Simulation summary

| crystal | symmetry | system | functional | result |
|---|---|---|---|---|
| MoTaS4 | P-6m2 | Bi at the Mo position (Bi_Mo), 1 in 4 | rSCAN | electronic DOS in a window of about ±0.4 eV centered on the Fermi energy 0.460 states/eV per atom |
| NaCrS2 (sodium chromium disulfide) | R-3m | Cl at the S position (Cl_S), under -3% of biaxial strain in the (0001) plane, 1 in 14 | r²SCAN+rVV10 | total spin magnetic moment of the cell 22 Bohr magnetons; highest spin moment of any atom 3.175 Bohr magnetons |
| Cu2CaSrO4 | I4/mmm | neutral Sr vacancy (V_Sr), 32-atom cell | DFT-PBE | mean radial displacement of the defect's first coordination shell (positive outward) 0.077 Å; maximum host-atom displacement 0.254 Å |
| In2NP(11-20) slab | P3m1 | 7.8 Å film | PW91 | CBM depth below vacuum 4.55 eV |